First-principles data

When an O atom (bonded to 3 In; 2.87 Å from the defect) at an O vacancy (charge +2; the missing O was bonded to 3 In and 1 Zn; nearest metals In at 2.1 Å, In at 2.2 Å, Zn at 2.4 Å, In at 2.8 Å and Zn at 3.5 Å) in amorphous indium gallium zinc oxide with an atomic ratio of In:Ga:Zn = 1:1:2 is calculated with HSE06 on r²SCAN geometries (remark: such values missed their lab check; a learned potential made the glass; includes a lasting rearrangement of the glass), the quadrupole coupling C_Q of ¹⁷O is 6.03 MHz.
When an O atom (bonded to 1 In and 2 Ga; to 1 In, 2 Ga and 1 Zn without the defect; 2.57 Å from the defect) at an O vacancy holding one H (charge -1; as H on metal; the missing O was bonded to 2 Ga and 2 Zn; nearest metals Zn at 1.3 Å, Zn at 1.6 Å, Ga at 2.3 Å, In at 2.8 Å and Ga at 3.2 Å) in a-InGaZnO4 cooled at a rate of 3 × 10¹² K/s is calculated with HSE06 on r²SCAN geometries (remark: such values missed their lab check; a learned potential made the glass; it may ionize in a larger cell; metals trap two of the electrons, and in HSE06 such forms are almost never as stable as charge +1; the sign means little, as η is near 1), the quadrupole coupling C_Q of ¹⁷O is -4.11 MHz.
We ran LAK on r²SCAN geometries on an O atom (neighbours Zn at 1.95 Å (which has 4 O), Zn at 1.96 Å (4 O), Zn at 2.00 Å (2 O), Zn at 2.24 Å (5 O); 3.77 Å from the defect) at an O vacancy holding one H (charge -1; as H on metal; the missing O was bonded to 4 Zn; nearest metals Zn at 1.8 Å, Zn at 1.9 Å, Zn at 2.2 Å, Zn at 2.8 Å and Zn at 3.4 Å) in amorphous In-Zn oxide (In:Zn = 1:5) (remark: such values missed their lab check; a learned potential made the glass; it may ionize in a larger cell; metals trap two of the electrons, and in HSE06 such forms are almost never as stable as charge +1; the sign means little, as η is near 1) and found that its quadrupole coupling C_Q of ¹⁷O is -3.20 MHz and its field-gradient asymmetry η is 0.89.
When an O atom (bonded to 4 In; 2.68 Å from the defect) at an O vacancy (charge 0; the missing O was bonded to 4 In; nearest metals In at 1.7 Å, In at 2.1 Å, In at 2.2 Å, In at 2.4 Å and Ga at 3.4 Å) in amorphous indium gallium zinc oxide with an atomic ratio of In:Ga:Zn = 3:1:2 is calculated with LAK on r²SCAN geometries (remark: such values missed their lab check; a learned potential made the glass; includes a lasting rearrangement of the glass), the quadrupole coupling C_Q of ¹⁷O is -3.07 MHz.
When an O atom (bonded to 3 In and 1 Zn; 3.87 Å from the defect) at an O vacancy holding two H (charge +2; as one H on metal and a hydroxyl; the missing O was bonded to 1 In, 1 Ga and 2 Zn; nearest metals In at 1.8 Å, Zn at 2.0 Å, Zn at 2.2 Å, Ga at 2.4 Å and Zn at 3.6 Å) in amorphous indium gallium zinc oxide with an atomic ratio of In:Ga:Zn = 2:1:1 is calculated with DFT (r2SCAN) (remark: such values missed their lab check; a learned potential made the glass), the quadrupole coupling C_Q of ¹⁷O is -3.28 MHz and the field-gradient asymmetry η is 0.54.
We ran LAK on r²SCAN geometries on an O atom (bonded to 3 In and 1 Ga; 3.59 Å from the defect) at an O vacancy holding one H (charge +1; as H on metal; the missing O was bonded to 1 In and 2 Ga; nearest metals Ga at 2.1 Å, Ga at 2.5 Å, In at 3.1 Å, Ga at 3.2 Å and Ga at 3.6 Å) in amorphous oxide of In and Ga in the atomic ratio 2:1 (remark: such values missed their lab check; a learned potential made the glass) and found that its quadrupole coupling C_Q of ¹⁷O is -1.83 MHz.
When an O atom (bonded to 1 Ga and 3 Zn; 2.85 Å from the defect) (the lower in coupling of 2 such) at an O vacancy holding two H (charge +2; as one H on metal and a hydroxyl; the missing O was bonded to 2 Ga and 1 Zn; nearest metals Ga at 1.8 Å, Ga at 1.9 Å, Zn at 2.3 Å, Zn at 2.7 Å and Zn at 3.6 Å) in amorphous Ga-Zn oxide (Ga:Zn = 1:2) is calculated with HSE06 on r²SCAN geometries (remark: such values missed their lab check; a learned potential made the glass), the quadrupole coupling C_Q of ¹⁷O is -2.80 MHz.
We ran HSE06 on r²SCAN geometries on an O atom (bonded to 1 In and 2 Ga at 1.83 to 2.26 Å) in amorphous In-Ga-Zn oxide (In:Ga:Zn = 4:2:3) (defect-free, quenched sample 3) (remark: such values missed their lab check; a learned potential made the glass) and found that its quadrupole coupling C_Q of ¹⁷O is 5.83 MHz.
When an O atom (bonded to 1 In and 2 Ga at 1.86 to 2.22 Å) in amorphous indium gallium zinc oxide with an atomic ratio of In:Ga:Zn = 1:3:2 (quenched, defect-free, sample ID 4) is calculated with LAK on r²SCAN geometries (remark: such values missed their lab check; a learned potential made the glass), the quadrupole coupling C_Q of ¹⁷O is 5.34 MHz.
We ran DFT (r2SCAN) on an O atom (bonded to 2 Ga and 1 Zn; 2.90 Å from the defect) at an O vacancy holding two H (charge +2; as one H on metal and a hydroxyl; the missing O was bonded to 2 Ga and 1 Zn; nearest metals Ga at 1.8 Å, Zn at 1.9 Å, Ga at 2.0 Å, Ga at 3.2 Å and Ga at 3.4 Å) in amorphous indium gallium zinc oxide with an atomic ratio of In:Ga:Zn = 1:1:4 (remark: such values missed their lab check; a learned potential made the glass) and found that its quadrupole coupling C_Q of ¹⁷O is 4.79 MHz and its field-gradient asymmetry η is 0.64.
We ran LAK on r²SCAN geometries on an O atom (bonded to 3 In and 1 Ga; to 2 In and 1 Ga without the defect; 3.55 Å from the defect) at interstitial H (charge +1; as a hydroxyl; nearest metals In at 2.5 Å, In at 2.7 Å, In at 2.7 Å, In at 2.9 Å and In at 3.2 Å) in amorphous oxide of In and Ga in the atomic ratio 3:1 (remark: such values missed their lab check; a learned potential made the glass) and found that its quadrupole coupling C_Q of ¹⁷O is 4.26 MHz.
We ran DFT (r2SCAN) on an O atom (bonded to 1 In, 1 Ga and 2 Zn; 3.28 Å from the defect) at interstitial H (charge -1; as H on metal; nearest metals Zn at 1.6 Å, Zn at 1.7 Å, In at 2.7 Å, In at 3.4 Å and Ga at 3.6 Å) in amorphous In-Ga-Zn oxide (In:Ga:Zn = 5:1:6) (remark: such values missed their lab check; a learned potential made the glass; usually not the lowest form at this charge; includes a lasting rearrangement of the glass) and found that its quadrupole coupling C_Q of ¹⁷O is 3.77 MHz and its field-gradient asymmetry η is 0.53.
When an O atom (bonded to 4 In; 2.87 Å from the defect) at interstitial H (charge -1; as H on metal; nearest metals In at 1.8 Å, In at 2.1 Å, Ga at 2.9 Å, In at 3.6 Å and In at 3.7 Å) in amorphous indium gallium zinc oxide with an atomic ratio of In:Ga:Zn = 10:1:1 is calculated with LAK on r²SCAN geometries (remark: such values missed their lab check; a learned potential made the glass; usually not the lowest form at this charge; the sign means little, as η is near 1), the quadrupole coupling C_Q of ¹⁷O is 2.09 MHz.
We ran LAK on r²SCAN geometries on an O atom (bonded to 4 In; 3.79 Å from the defect) at an O vacancy (charge +2; the missing O was bonded to 3 In; nearest metals In at 2.5 Å, In at 2.7 Å, In at 2.8 Å, In at 2.9 Å and In at 3.6 Å) in In2O3 in the amorphous state (remark: such values missed their lab check; a learned potential made the glass) and found that its quadrupole coupling C_Q of ¹⁷O is -2.31 MHz.
We ran HSE06 on r²SCAN geometries on an O atom (bonded to 3 In at 2.05 to 2.14 Å) in amorphous indium gallium zinc oxide with an atomic ratio of In:Ga:Zn = 4:1:1 (quenched, defect-free, sample ID 4) (remark: such values missed their lab check; a learned potential made the glass) and found that its quadrupole coupling C_Q of ¹⁷O is 2.34 MHz.
We ran HSE06 on r²SCAN geometries on an O atom (bonded to 1 In and 2 Ga at 1.85 to 2.15 Å) in amorphous In-Ga-Zn oxide (In:Ga:Zn = 2:2:1) (defect-free, quenched sample 7) (remark: such values missed their lab check; a learned potential made the glass) and found that its quadrupole coupling C_Q of ¹⁷O is 5.39 MHz.